First-principles data

According to LDA, AgZn (space group No. 123) has a ρ_calc of 9.882 g/cm^3, an average nearest-neighbor distance of 2.665 Å, a unit-cell edge length a of 3.112 Å, a cell parameter along the c axis of 3.006 Å and an average distance from the Zn site to its 12 nearest neighbors of 2.796 Å.

According to r2SCAN, ZrTiSi₂ (space group No. 31) has a volume per atom of 16.2 Å^3/atom.

According to PBE, SbAlPAs (space group R3m) has a volume per atom of 28.4 Å^3/atom.

According to r2SCAN, IrNiGeSi (space group Pmc21) (+3.6% uniaxial strain along [001], other dimensions held) has a density of electronic states g(E) within roughly 0.2 eV on either side of the Fermi level of 0.333 states/eV per atom and a uniaxial stress σ (positive in tension) of 11.23 GPa.